Calculated properties

r²SCAN+rVV10 gives a short-circuited Ni(001)/PbZr₀.₅Ti₀.₅O₃(001)/Ni(001) capacitor with a tetragonal P4mm film (16 cation planes thick, ending in (Zr,Ti)O2 below and PbO above, ordered alloy, fcc Ni strained to fit the film, single domain, polarized away from the top interface, at the interface that the polarization points toward) (remark: not checked against measurements; an interface reacted) an areal density of contacts from the film's Ti to the electrode's Ni of 12.6 per nm², a shortest length of contacts from the film's Ti to the electrode's Ni of 2.59 Å and a mean length of contacts from the film's Ti to the electrode's Ni of 2.59 Å.